DFT results

With PET-OMat-S (machine-learned potential), we obtain for a neutral Li vacancy defect (VLi) (6-fold site) in Bi₂SrLi₄ (R3̄m, rhombohedral) (49-site supercell, all Δμ = 0 relative to the elemental phases) an energy of formation of 1.0 eV.
With PBEsol, we obtain for a neutral La vacancy defect (VLa) in Al₃Ga₄CuLa₂ (P4̄m2, tetragonal) (30-site supercell, all Δμ = 0 relative to the elemental phases) an energy of formation of 3.7 eV.
With r²SCAN, we obtain for neutral interstitial K (Kᵢ) in Ag₃NaK₂C₆N₆ (P3̄1m, trigonal) (54-site supercell, all Δμ = 0 relative to the elemental phases) an energy of formation of -1.0 eV.
With HSE06, we obtain for a neutral O interstitial in MgCd2Zn3Se6 (Cm) (36-atom cell, from the pure elements) (remark: doubtful: it includes the strain energy of another functional's geometry) an energy of formation of -0.1 eV.
Calculations on a neutral O interstitial in SrAl2S4 (Cccm) (28-atom cell, from the pure elements) with vdW-DF2 (remark: doubtful: it includes the strain energy of another functional's geometry) yield an energy of formation of -1.2 eV.
Calculations on a neutral S vacancy defect (VS) (site 2 of 2) in Pt₃TeS₂Se₃ (Cm, monoclinic) (27-site supercell, all Δμ = 0 relative to the elemental phases) with r2SCAN+D3(BJ) yield an energy of formation of 1.9 eV.
Calculations on a neutral Mo-on-Ag antisite defect (MoAg) in AgPtMo₅Nb (Pmm2, orthorhombic) (32-site supercell, all Δμ = 0 relative to the elemental phases) with PET-MAD-S 1.6 (machine-learned potential) yield an energy of formation of -1.4 eV.
Calculations on a neutral Co vacancy defect (VCo) in ZnCo₂Zr (P4/mmm, tetragonal) (32-site supercell, all Δμ = 0 relative to the elemental phases) with HSE06 (remark: doubtful: it includes the strain energy of another functional's geometry) yield an energy of formation of 1.0 eV.
With PBEsol, we obtain for a neutral Ni vacancy defect (VNi) (site 1 of 4) in Ga₂Ni₉Mo (P4/mmm, tetragonal) (48-site supercell, all Δμ = 0 relative to the elemental phases) an energy of formation of 2.0 eV.
With HSE06, we obtain for a neutral As-on-Zn antisite defect (AsZn) in ZnCaAsH (R3̄m, rhombohedral) (56-site supercell, all Δμ = 0 relative to the elemental phases) (remark: doubtful: it includes the strain energy of another functional's geometry) an energy of formation of 2.4 eV.
Calculations on a neutral Ag vacancy defect (VAg) in AgAu₅Sb (P4/mmm, tetragonal) (28-site supercell, all Δμ = 0 relative to the elemental phases) with PBEsol yield an energy of formation of 0.7 eV.
With PET-MAD-S 1.6 (machine-learned potential), we obtain for a neutral Cd vacancy defect (VCd) (site 7 of 7) in Cd₇Se₅Te₂ (R3m, rhombohedral) (42-site supercell, all Δμ = 0 relative to the elemental phases) an energy of formation of 3.0 eV.
With PBEsol, we obtain for a neutral Ta vacancy defect (VTa) in TaZrC₂ (C2/m, monoclinic) (32-site supercell, all Δμ = 0 relative to the elemental phases) an energy of formation of 6.6 eV.
Calculations on a neutral Mo-on-Re antisite defect (MoRe) (next to 6 S) in ReMoS₃Se (Cm, monoclinic) (24-site supercell, all Δμ = 0 relative to the elemental phases) with r2SCAN+D3(BJ) yield an energy of formation of -1.8 eV.
Calculations on a neutral Ti-on-vanadium antisite defect (Ti_V) (next to 4 Ti and 4 V) in IrV₂Ti (F4̄3m, cubic) (32-site supercell, all Δμ = 0 relative to the elemental phases) with PBEsol yield an energy of formation of 0.1 eV.
With r²SCAN, we obtain for neutral interstitial B (Bᵢ) in Ni₁₄MnV (P4/mmm, tetragonal) (32-site supercell, all Δμ = 0 relative to the elemental phases) (remark: doubtful) an energy of formation of 0.2 eV.
Calculations on a neutral P vacancy in Y8GaP3Se4 (R-3m) (32-atom cell, from the pure elements) with HSE06 (remark: doubtful: it includes the strain energy of another functional's geometry) yield an energy of formation of 4.4 eV.
Calculations on a neutral Ca vacancy defect (VCa) in RhMg₄Ca (Pmma, orthorhombic) (48-site supercell, all Δμ = 0 relative to the elemental phases) with PBEsol yield an energy of formation of 2.2 eV.
With MACE-MPA-0 (machine-learned potential), we obtain for neutral interstitial O (Oᵢ) in InAgZr₂ (P4/mmm, tetragonal) (32-site supercell, all Δμ = 0 relative to the elemental phases) an energy of formation of -4.1 eV.
Calculations on a neutral Nb vacancy defect (VNb) in NbTaHf (P3m1, trigonal) (27-site supercell, all Δμ = 0 relative to the elemental phases) with MACE-MPA-0 (machine-learned potential) yield an energy of formation of 2.2 eV.
Calculations on a neutral Ni vacancy defect (VNi) in Ga₂NiPtSr (P4/nmm, tetragonal) (30-site supercell, all Δμ = 0 relative to the elemental phases) with optB88-vdW (remark: doubtful: it includes the strain energy of another functional's geometry) yield an energy of formation of 0.5 eV.
With r2SCAN-L, we obtain for a neutral Hf vacancy (site 1 of 3) in Hf5ZrC2N4 (P-3m1) (36-atom cell, from the pure elements) (remark: doubtful: it includes the strain energy of another functional's geometry) an energy of formation of 1.9 eV.
Calculations on a neutral N vacancy defect (VN) in Ti₃HfN (Pmn2₁, orthorhombic) (30-site supercell, all Δμ = 0 relative to the elemental phases) with PET-OMAD-S (machine-learned potential) yield an energy of formation of 4.5 eV.
Calculations on a neutral P vacancy defect (VP) (5-fold site) in In₂PSb (P1̄, triclinic) (36-site supercell, all Δμ = 0 relative to the elemental phases) with PET-OMAD-S (machine-learned potential) yield an energy of formation of 0.7 eV.
With HSE06, we obtain for neutral interstitial H (Hᵢ) in InSc₂MgN (P4/mmm, tetragonal) (30-site supercell, all Δμ = 0 relative to the elemental phases) (remark: doubtful: it includes the strain energy of another functional's geometry) an energy of formation of 0.4 eV.
Calculations on neutral interstitial Y (Yᵢ) in Y₂Ge₃ (Immm, orthorhombic) (supercell of 25 atoms, under yttrium-rich conditions) with LDA (remark: doubtful: it includes the strain energy of another functional's geometry) yield an energy of formation of 0.8 eV.
Calculations on a neutral O vacancy defect (VO) (site 1 of 4) in WHf₃O₈ (P2, monoclinic) (24-site supercell, all Δμ = 0 relative to the elemental phases) with r2SCAN+D3(BJ)-ATM (remark: doubtful: it includes the strain energy of another functional's geometry) yield an energy of formation of 5.7 eV.
With r2SCAN+D3(BJ), we obtain for neutral interstitial N (Nᵢ) in TaHfCa₂N₄ (P2/m, monoclinic) (32-site supercell, all Δμ = 0 relative to the elemental phases) an energy of formation of 2.7 eV.
Calculations on a neutral Se vacancy defect (VSe) (next to 3 Hf) in TaHfS₂Se₂ (P3m1, trigonal) (24-site supercell, all Δμ = 0 relative to the elemental phases) with HSE06+D3(BJ) (remark: doubtful: it includes the strain energy of another functional's geometry) yield an energy of formation of 4.1 eV.
With r²SCAN, we obtain for a neutral Ba vacancy defect (VBa) in Zn₄PtBa (Pmma, orthorhombic) (24-site supercell, all Δμ = 0 relative to the elemental phases) an energy of formation of 2.8 eV.
With r²SCAN, we obtain for a neutral O vacancy defect (VO) in Rh₃CaO₄ (Pm3̄n, cubic) (32-site supercell, all Δμ = 0 relative to the elemental phases) an energy of formation of 3.7 eV.
With MACE-MPA-0 (machine-learned potential), we obtain for a neutral Ga vacancy defect (VGa) (site 2 of 2) in Ga₂InSc₃N₆ (Amm2, orthorhombic) (24-site supercell, all Δμ = 0 relative to the elemental phases) an energy of formation of 2.7 eV.